When GeMn2SiSr [Cmcm] is calculated with DFT-PBEsol (remark: doubtful: it relaxed to a cell whose proportions differ from the given one's by over 8%), the energy of mixing from SrMn2Ge2 and SrMn2Si2 in the I4/mmm structure is -0.044 meV/atom, the Poisson's ratio (Hill average) is 0.205, the longitudinal speed of sound in a polycrystal is 5.244 km/s, the transverse speed of sound in a polycrystal is 3.193 km/s and the elastic Debye temperature is 404.4 K.